{"compound": "NaGd2Al3Si2O12", "space_group": "I41/acd", "method": "HSE06 hybrid DFT", "calculated band gap [eV]": 5.77}
{"compound": "ordered In0.2Al0.8P", "space_group": "#36", "method": "HSE06 hybrid DFT", "calculated band gap [eV]": 2.58}